Calculated properties

| Compound | Space group | Theory | Result | experiment |
|---|---|---|---|---|
| Sn2Bi2Te5 | #164 | HSE06 hybrid DFT | calculated band gap 0.81 eV | - |
| TiMnMgS4(001) slab | #74 | r2SCAN meta-GGA | surface energy 0.49 J/m2 | - |
| Cu2MgSiS4 | Pmn21 | r2SCAN meta-GGA | calculated least direct gap 2.22 eV | band gap = 3.2 eV (orthorhombic) |
| Sc2GeTe4 | C2/m | r2SCAN+rVV10 | rise of the highest Raman-active line for 1% of linear compression 6.42 cm⁻¹ | - |
| rock salt TiC | #225 | r2SCAN meta-GGA | phonon-limited resistivity at 300 K along the best direction in r2SCAN 11.70 μΩ cm; ratio of the highest to the lowest resistivity by direction in r2SCAN 1.00; phonon-limited resistivity at 77 K by Ziman's formula in r2SCAN 0.40 μΩ cm; rise of the phonon-limited resistivity with temperature at 300 K in r2SCAN 0.557 % per K; Drude lifetime of the electrons at 300 K in r2SCAN 28.7 fs; plasma energy in r2SCAN 3.82 eV | - |
| Mg3TeSe2 | Immm | an optimally tuned hybrid with spin-orbit coupling | calculated band gap 2.07 eV | - |
| Au7Ag2 | #162 | r2SCAN meta-GGA | volume 17.5 Å³/atom | - |
| LuAsO4 | I41/amd | r2SCAN's bands fitted to HSE06's (with spin-orbit coupling) | band gap of the bands used, in HSE06 with spin-orbit coupling 6.00 eV | - |
| wakefieldite (VYO4) | - | BSE on r2SCAN | linear dichroism of the O K edge 1.53 Mb; depth of the O K edge's first peak under the conduction band by the Bethe-Salpeter equation 2.2 eV | - |
| La3As2Cl | #71 | r2SCAN meta-GGA | calculated band gap 0.00 eV | - |
| InHgCuTe3(33-1) slab | #9 | r2SCAN+rVV10 | surface energy 0.42 J/m2 | - |
| Nb2SrO6 | #15 | r2SCAN+rVV10 | density 5.35 g/cm³; energy above competing phases 69 meV/atom; cohesive energy 6.73 eV/atom | Nb2SrO6 (monoclinic, P21/c): density = 5.11 g/cm³ (298 K) |
| ordered CaSe0.8S0.2 | #119 | HSEsol | volume 29.3 Å³/atom | - |
| wurtzite-derived BeSiN2(010) slab | - | r2SCAN meta-GGA | surface energy 2.57 J/m2 | - |
| Co2FeTi | #225 | r2SCAN meta-GGA | largest atomic moment 3.17 μB; magnetisation 1.35 T; size of the spin polarisation at Fermi level 56 %; lead of parallel spins over the best other order 168 meV per magnetic atom | - |
| TmMg16Al12 | I-43m | r2SCAN meta-GGA | resistivity at 300 K of a square wire 8 nm wide in r2SCAN, with any correction for spin-orbit coupling 49.3 μΩ cm; Drude lifetime of the electrons at 300 K in r2SCAN, with any correction for spin-orbit coupling 13.1 fs; phonon-limited resistivity at 77 K by Ziman's formula in r2SCAN, with any correction for spin-orbit coupling 3.10 μΩ cm; plasma energy in r2SCAN, with any correction for spin-orbit coupling 3.95 eV; rise of the phonon-limited resistivity with temperature at 300 K in r2SCAN, with any correction for spin-orbit coupling 0.379 % per K; ratio of the highest to the lowest resistivity by direction in r2SCAN, with any correction for spin-orbit coupling 1.00 | - |